Computed values

We ran r2SCAN+U on V$_{7}$Ba$_{8}$O$_{22}$(20-1) in C2/m, no. 12 (terminated by 2 O (out of BaO$_{2}$), with BaO, VO, Ba (out of BaO$_{2}$) and O beneath, from the bulk band edges) and found that its conduction band minimum below the vacuum level is 2.79 eV.